rhombohedral CoNi4Be8 (space group #166) was studied in the RPA on formation and cohesion (on r2SCAN's orbitals), where its RPA cohesive energy equals 3.91 eV atom⁻¹.
tetragonal YCoAl5 (space group #123) was studied in the RPA on formation and cohesion (on r2SCAN's orbitals), where its RPA cohesive energy equals 4.00 eV atom⁻¹.